Computed values

AgZnIn2 (R-3m) was studied in r²SCAN+rVV10+SOC, where its computed band gap equals 0.00 eV.
Within DFT-HSE06, ilmenite-type ZnGeO3 (R-3) (+0.75% shear strain between [0001] and [1-100]) is found to have a computed band gap of 4.41 eV.
Within GW (G0W0 from HSE06), B4P3As (I-42m) (-3% uniaxial strain along [001], other dimensions held) is found to have a computed band gap of 1.66 eV.
Within DFT-r2SCAN, Ga4Al3N7 (R3m) is found to have a mean electron effective mass of 0.36 electron masses.